Si(100)-(2×1), with one H on each dimer atom, S atom (in O2S; bonded to 2 O, and to Si of the surface) of reacted SO2 (inserted into a surface Si-Si bond), coverage 0.85 per nm²; r2SCAN on r2SCAN+rVV10 geometries (remark: other products may be lower); Bader charge of S (ground state) 1.28 e
amorphous 1:3:2 indium-gallium-zinc oxide, Ga atom (neighbours O at 1.83, 1.89 and 1.92 Å; H at 1.60 Å; nearest metal Zn at 2.81 Å; 1.6 Å from the defect) at an O vacancy holding two H (charge 0; as two H on metals; the missing O was bonded to 1 Ga and 3 Zn; nearest metals Ga at 1.8 Å, Zn at 2.0 Å, Zn at 2.2 Å, Zn at 2.2 Å and Ga at 3.0 Å); HSE06 ΔSCF on r2SCAN geometries (remark: not checked against measurements; a learned potential made the glass); core-level Ga 2p binding-energy shift (relative to its element's mean in the defect-free film) 0.27 eV
W in Im-3m, freestanding 1.79-nm-thick (110)-oriented thin film, 8 monolayers, 300 K, transport along [001]; PBEsol on rescaled r2SCAN geometries (remark: not checked against measurements); ballistic conductance per width (Fermi level shifted by -0.2 eV) 25.3 G₀/nm; ballistic conductance per width (Fermi level shifted by -0.1 eV) 24.9 G₀/nm; ballistic conductance per width (Fermi level shifted by +0.1 eV) 27.8 G₀/nm; ballistic conductance per width (Fermi level shifted by +0.2 eV) 29.1 G₀/nm
Re in P6₃/mmc, substitutional Pb solute on the Re site at the (0001) deformation fault (I2); PBEsol on r2SCAN geometries (remark: not checked against measurements; the reference site may not be converged); segregation energy (on the site nearest the fault plane, negative if bound) -0.109 eV
gaseous Cu(acac)(SMe2)⁺, cation of: (acetylacetonato)(dimethyl sulfide)copper; ωB97M-V//ωB97X-D3(BJ); ground-state spin multiplicity 2
InGaZnO₄ in P2/m, Au substitutional on Ga (AuGa), ordered-cation model, N↑ − N↓ equivalent to 0 μB at q = 0 and 1 μB at q = -1; DFT (r2SCAN) (remark: from an extrapolated curve; such values missed their lab check); relaxation energy (charge -1, from the geometry of charge 0) 1.17 eV; Huang Rhys factor (charge -1, from the geometry of charge 0) 64
dissociation of adsorbed CH₂CHOH into adsorbed CH₂COH and H on Ni(111); optB88-vdW//rev-vdW-DF2 (remark: the same calculation in rev-vdW-DF2 missed its lab check); activation barrier from the adsorbed reactant 0.57 eV; energy of the transition state relative to the gas-phase reactant -0.42 eV
reaction Ru(C6H6)(chd)* → Ru(cyclo[CCHCHCHCHCH])(chd)* + H* on Ru(0001) precovered with 3.8 NH per nm², 1.59 nm² cell, chd: 1,3-cyclohexadiene; rev-vdW-DF2 (remark: this method missed its lab check on clean surfaces' barriers; any barrier to entering the layer is left out); energy of the transition state relative to the gas-phase reactant -0.35 eV
two-atom system of uncharged Cl and Zn in free space, lowest of the calculated electronic states; scalar-relativistic r2SCAN; highest occupied orbital energy (0.5 Å apart) -2.44 eV; highest occupied orbital energy (0.6 Å apart) -1.65 eV; highest occupied orbital energy (0.7 Å apart) -2.45 eV; highest occupied orbital energy (0.8 Å apart) -3.13 eV; highest occupied orbital energy (0.9 Å apart) -3.56 eV; highest occupied orbital energy (1 Å apart) -3.88 eV
V_O with added N near the a-SiO₂/a-InGaZnO₄ interface (model 2), 2.3 angstroms inside the InGaZnO₄ (amorphous) from interface 1; DFT (r2SCAN) (remark: one site in one model; shallow levels aren't counted; includes a wider rearrangement of the stack); stable charge with the Fermi level at the VBM of amorphous InGaZnO4 2 e; stable charge with the Fermi level at the CBM of amorphous InGaZnO4 -1 e
the reaction Rh(CH2CHCHCH2)* + O* → Rh* + CH2CHCHCH2O* on Rh(211); rev-vdW-DF2 (remark: the saddle is only one stage's, and another may be higher; DFT didn't follow the whole path); Rh-C distance in the transition state (breaking bond) 2.34 Å; C-O distance in the transition state (forming bond) 2.00 Å; magnitude of the transition state's imaginary frequency (rigid slab) 426 cm-1; net Bader charge on the adsorbate in the transition state -0.58 e; zero-point correction to the forward barrier -0.03 eV
Nb₃Al₂N in P4₁32, geometry optimized at the r²SCAN level; r2SCAN + Boltzmann transport with a constant mean free path (remark: this method missed its lab check); apparent carrier density from the size of the mean Hall coefficient at 295 K 0.463 ×10²² cm⁻³; Hall mobility at 295 K per nm of mean free path 3.64 cm²/(V s)
the gas-phase dissociation Ru(CO)3(PF3) → Ru(CO)2(PF3) + CO; B2GP-PLYP-D3(BJ)//ωB97X-D3(BJ) (remark: not checked against measurements); bond dissociation energy at 0 K 1.86 eV
monoclinic HfO₂(001) hydroxylated to 7.6 bridged OH groups/nm², Hf atom (in C6H18HfN3; bonded to 3 N, and to 3 O of the surface) of the adsorbed product of the step O-H* + Hf(NMe2)4 → O-Hf(NMe2)3* + HNMe2, at a coverage of 0.95/nm²; HSE06 ΔSCF on r2SCAN+rVV10 geometries (remark: its lab check passed, but had no case like this; its calibration, in a metal, may not carry over; the product may have lower forms; less sure for a transition metal in a compound); core-level Hf 4f7/2 binding energy (from the vacuum level of the adsorbate-free surface, calibrated to one measured line) 20.57 eV
reaction Si(CH3)2(OC(CF3)(CHC(CF3)(O)))* → hfac* + Si(CH3)2* on Ir(111), hfac: hexafluoroacetylacetonate; r2SCAN+rVV10//rev-vdW-DF2 (remark: not checked against measurements); reaction energy (each species adsorbed separately) 0.25 eV
CoSi in P2₁3, freestanding 1.75-nm-thick (100)-oriented thin film, 32-atomic-layer slab, Co/Si termination on both sides, each cut 0.87 Å above the adjacent Co/Si layer; DFT (r2SCAN) (remark: not checked against measurements; magnetic here, unlike the bulk, perhaps spuriously); excess energy over the bulk crystal (0 K) 0.153 eV/atom; excess energy per nominal surface area (0 K) 2.04 J/m²
non-resonant production of the Re⁺/Br⁻ ion pair by electron impact on gaseous ReBr; CCSD(T)//ωB97X-D3(BJ) (remark: not checked against measurements; a ground state's spin is unsure); thermochemical threshold energy at 0 K 6.96 eV
initially bare β-Si3N4(10-10), after adsorbing 4.5 HF per nm², 1.32 nm² cell; HSE06//r2SCAN+rVV10 (remark: a rebuilt layer, which a real surface needn't reach); highest occupied level of the slab's upper half (relative to vacuum) -7.05 eV; lowest unoccupied level of the slab's upper half (relative to vacuum) -1.41 eV
gas-phase reaction SnCl3(NHEt) → SnHCl3 + HN=CHMe; PBE0-D3(BJ) (remark: not checked against measurements); reaction enthalpy at 298 K 102.7 kJ/mol; reaction entropy at 298 K and 1 bar 162 J/(mol K)
RuAl in Pm-3m, freestanding 0.84-nm-thick (110)-oriented thin film, 4 monolayers, 300 K, transport along [001]; PBEsol on rescaled r2SCAN geometries (remark: not checked against measurements; functionals differ widely on its moments); ballistic conductance per width (Fermi level shifted by -0.2 eV) 11.8 G₀/nm; ballistic conductance per width (Fermi level shifted by -0.1 eV) 11.7 G₀/nm; ballistic conductance per width (Fermi level shifted by +0.1 eV) 13.2 G₀/nm; ballistic conductance per width (Fermi level shifted by +0.2 eV) 11.9 G₀/nm
CaMgSi₂O₆ in the amorphous state, reaction Ca-O + H2O → Ca-OH + H-O of one molecule with one Ca-O bond, single representative site, r(Ca–O) = 2.27 Å, 6 O on the attacked Ca, 1 Si + 2 Ca on the leaving O, angles to the bond 117°/135°; r2SCAN on r2SCAN+rVV10 geometries (remark: not checked against measurements; a learned potential made the glass; other bonds change too; the search is unsure in glasses with a metal); energy of the molecule beside the bond before it reacts (relative to the free gas and the empty glass) -0.52 eV
hcp Pb, geometry optimized at the r²SCAN level; DFT (PBEsol); ballistic conductance per area (across the (0001) plane) 0.892 ×10¹⁵ S/m²; ballistic conductance per area (across the (10-10) plane) 0.833 ×10¹⁵ S/m²; ballistic conductance per area (across the (11-20) plane) 0.806 ×10¹⁵ S/m²; ballistic conductance per area (across the (10-11) plane) 0.882 ×10¹⁵ S/m²
the (010) surface of polar orthorhombic (Pca21) Hf0.5Zr0.5O2, polar axis c, with water at a chemical potential of -1.5 eV from a free molecule's energy at 0 K, lowest termination found; r2SCAN+rVV10 (remark: not checked against measurements); water coverage 7.5 H2O per nm²
two-atom system of uncharged Mn and La in free space, lowest-lying state found, central collision (b = 0), energy in the centre-of-mass frame; scalar-relativistic ωB97M-V (remark: not checked against measurements); distance of closest approach (at 1000 eV) 0.619 Å; distance of closest approach (at 3000 eV) 0.4455 Å
tellurantimony (Sb₂Te₃), Si substitutional on Sb (SiSb); hybrid DFT (HSE06) (remark: this method missed its lab check); highest stable charge 0.00 e; lowest stable charge -1 e
amorphous 4:1:1 indium-gallium-zinc oxide, In atom (bonded to 5 O and 1 H; to 6 O without the defect; 1.96 Å from the defect) at an O vacancy holding one H (charge +1; as H on metal; the missing O was bonded to 3 In and 1 Ga; nearest metals In at 2.2 Å, In at 2.3 Å, Zn at 2.8 Å, In at 2.8 Å and Ga at 3.3 Å); DFT (r2SCAN) (remark: such values missed their lab check, which had only other elements; a learned potential made the glass); quadrupole coupling C_Q of ¹¹⁵In 108 MHz; field-gradient asymmetry η 0.16
NiSi in Pnma, Nb substitutional on Si (NbSi); RPBE + defect scattering theory (remark: not checked against measurements); residual resistivity in the dilute limit (averaged over directions) 35.0 μΩ cm per at.%
polar orthorhombic (Pca21) ZrO₂ with Sr on 6.25% of the cation sites and compensating vacancies on 3.12% of the O sites, (001) film, 0% biaxial strain, one Zr₃₀Sr₂O₆₂ SQS; HSE06 on r2SCAN+rVV10 geometries (remark: not checked against measurements); calculated band gap (counting any defect levels) 5.04 eV
cleavage of the CoH(CO)–CO bond in gas-phase CoH(CO)₂; PBE0-D3(BJ)//ωB97X-D3(BJ) (remark: not checked against measurements); bond dissociation energy at 0 K 0.99 eV
wurtzite AlN with 6.25% Zn on the cation sublattice compensated by V_N on 2.08% of N sites, cell relaxed to zero stress, single Al₄₅Zn₃N₄₇ SQS, lowest-energy polarization inversion path found with no imposed uniformity, 48 f.u.; HSE06 on r2SCAN+rVV10 geometries (remark: not checked against measurements); switching barrier 80.2 meV per formula unit
Ni₃Al in Pm-3m, migration of the B interstitial, B surrounded by 4 Ni and 2 Al at the rate-determining saddle point for three-dimensional diffusion; DFT (r2SCAN) (remark: run without spin, though r2SCAN would give the crystal moments); vibrational energy ħω of B in the fixed host (lower of two modes across the path) 64 meV; vibrational energy ħω of B in the fixed host (higher of two modes across the path) 120 meV
C on the Si site at the (113) twin boundary in C54 TiSi₂, boundary solute density of one atom per 0.72 nm², a, b and c assigned from shortest to longest axis; RPBE (remark: not checked against measurements; the fracture surfaces are metastable); Rice-Wang change in the work of separation per solute atom (negative if embrittling) (solute at its most stable site on either fracture surface) -0.88 eV